{"formula": "Cl/Si(100)-(2×1) (1 ML, one Cl per dimer atom)", "case": "Cl atom (in CH3AlCl; bonded to Al) of reacted AlMe2Cl (split into CH3AlCl2 (with Cl from the slab, with no bond to the surface) and CH3 (on Si)), surface concentration Γ = 0.85 nm⁻²", "xc": "HSE06 ΔSCF on r²SCAN+rVV10 geometries", "remark": "its lab check passed, but had no case like this; other products may be lower", "Cl 2p3/2 XPS binding energy referred to the vacuum level of the surface before adsorption and calibrated to a single measured peak [eV]": 204.72}
{"formula": "amorphous SiO2 with 4.1 OH per nm²", "case": "Cl atom (in Cl4Si2; bonded to Si; one of 4 alike) of the adsorbed product of the step O-H* + O-Si(SiCl3)Cl2* → (O)2Si(SiCl3)Cl* + HCl (earlier: Si2Cl6 binds at O-H and loses Cl as HCl; SiCl3 = trichlorosilyl), coverage 0.69 per nm²", "xc": "r²SCAN ΔSCF on r²SCAN+rVV10 geometries", "remark": "its lab check passed, but had no case like this; one small patch, and a learned potential made the glass; the surface is metastable, as it has a lower form; the product may have lower forms", "Cl 2p3/2 XPS binding energy referred to the vacuum level of the surface before adsorption and calibrated to a single measured peak [eV]": 205.74}